| Compound | Symmetry | Case | Method | Remark | Result | expt. |
|---|---|---|---|---|---|---|
| Ge<sub>3</sub>O<sub>12</sub>Sr<sub>3</sub>Y<sub>2</sub> garnet | - | - | DFT-r2SCAN | - | cell volume per atom 14.1 Å^3/atom | - |
| NiFeHfO5 | P21/c | - | r²SCAN+U | - | cell volume per atom 10.3 Å^3/atom | - |
| Ir<sub>3</sub>Mn | R-3m | - | DFT-r2SCAN | - | cell volume per atom 14.0 Å^3/atom | - |
| AgF<sub>5</sub>Fe | C2/m | - | DFT-HSE06 | - | ΔE<sub>f</sub> -2.04 eV per atom | - |
| Zr2TiO6 | Pbcn | - | DFT-r2SCAN | - | ΔE<sub>f</sub> -3.59 eV per atom | - |
| As<sub>3</sub>K<sub>3</sub>Mn<sub>2</sub>STi | Cm | - | DFT-HSE06 | - | theoretical electronic band gap 1.57 eV | - |
| B<sub>2</sub>CoTa | Pnma | - | DFT-r2SCAN | - | cell volume per atom 9.4 Å^3/atom | - |
| Ge<sub>2</sub>YZn<sub>4</sub> | P4/nbm | - | DFT-r2SCAN | - | total magnetic moment per atom 0.00 μ_B/atom | - |
| zinc-blende indium arsenide | F-43m | - | r²SCAN+rVV10 | - | modulus of elasticity in shear 29 GPa; modulus of elasticity 74 GPa | shear modulus 28 GPa, Young's modulus 74 GPa |
| CuMgV2O6 | C2221 | - | r²SCAN+U | - | cell volume per atom 12.8 Å^3/atom | - |
| Al<sub>17</sub>Fe<sub>9</sub>Zn | I4mm | - | DFT-r2SCAN | - | total magnetic moment per atom 0.00 μ_B/atom | - |
| α-MnTe | P63/mmc | (10-11) surface | r²SCAN+rVV10 | may be polar | surface formation energy 0.72 J/m2 | - |